First-principles data

At the r²SCAN+rVV10 shifted to the HSE06 gap level, orthorhombic NdBr$_{2}$Cl (Cmcm) (remark: 4f levels left out) shows a photon energy at which the direct absorption coefficient reaches 1 μm⁻¹ of 4.66 eV, a computed absorption onset relative to the band gap of 0.53 eV, a photon energy at which the direct absorption coefficient reaches 10 μm⁻¹ of 5.08 eV, a direct absorption coefficient at 589 nm of 0.00 per μm and a η$_{max}$ of an ideal 0.5 μm thick solar cell (direct transitions only) of 0.0 %.

At the r2SCAN level, tetragonal Sc$_{4}$OsGa$_{3}$ (P4/mmm) shows a density of states at the Fermi level with spin-orbit coupling of 0.34 per eV per atom.

At the r²SCAN+rVV10 level, monoclinic C$_{10}$H$_{10}$Cl$_{2}$Cr$_{2}$N$_{2}$O$_{6}$ (P2$_{1}$/c) shows a formation energy from the elements of -0.55 eV/atom.

According to r²SCAN+rVV10, monoclinic Rb$_{3}$Tl$_{3}$AgCl$_{8}$ (C2/m) has a formation energy from the elements of -1.47 eV/atom.

According to r2SCAN, monoclinic Dy$_{2}$Te$_{4}$O$_{11}$ (C2/c) has a second-order elastic constant C$_{46}$ of -13.5 GPa.

According to r2SCAN, triclinic Co$_{5}$Ni$_{4}$Rh (P1) has a V/N of 11.0 Å^3/atom.

At the r2SCAN level, tetragonal NiPdZn$_{2}$ (P4/mmm) shows an EFG V$_{zz}$ (Ni) of -0.35 ×10²¹ V/m², a nickel electric field gradient (EFG) asymmetry parameter of 0.00, a magnitude of the Ni quadrupole coupling constant of 1.36 MHz, a max. NQR freq. (Ni) of 0.679 MHz, an EFG V$_{zz}$ (Pd) of 5.17 ×10²¹ V/m² and a palladium electric field gradient (EFG) asymmetry parameter of 0.00.

According to r2SCAN, monoclinic Sr$_{2}$Ga$_{2}$Si (C2/m) has an elastic shear modulus of 32.2 GPa, a Young's modulus of 77.8 GPa, a Poisson's ratio σ of 0.21, a ρ$_{calc}$ of 4.29 g/cm³, an inverse volume compressibility of 43.1 GPa and an A$_{U}$ of 0.96.

At the r2SCAN level, CsCl-type LaTl shows an ε″ (interband, 3 eV) of 7.7 and an ε″ (interband, 5 eV) of 10.

According to r2SCAN, Sr2Hg(BO3)2 (C2/m) has a r²SCAN bandgap excluding SOC of 1.92 eV.

According to r²SCAN+rVV10, triclinic BaAu$_{2}$F$_{12}$ (P1) has a second-order elastic constant C$_{24}$ of -0.1 GPa, a second-order elastic constant C$_{25}$ of -1.2 GPa, a second-order elastic constant C$_{26}$ of 0.0 GPa, a second-order elastic constant C$_{34}$ of -2.2 GPa, a second-order elastic constant C$_{35}$ of -0.1 GPa and a second-order elastic constant C$_{36}$ of -0.8 GPa.

At the r2SCAN level, orthorhombic YAgSi$_{2}$ (Cmcm) shows a bare conduction-electron plasma energy E$_{p}$ of 3.88 eV, a minimum unscreened plasma energy over polarizations of 3.61 eV, a lowest plasmon energy of 14.88 eV, a solar absorptivity of the opaque material of 42 %, a daylight transmission at 10 nm thickness of 24 % and a spectral width of the hyperbolic regime of 0.00 eV.